ThCr2Si2-type GdIr2Si2, -1% isotropic strain within the (001) plane | HSE06 | V/N: 16 Å^3/atom
Y2Zn2NiPtGe4 (C222) | BEEF-vdW | V/N: 18 Å^3/atom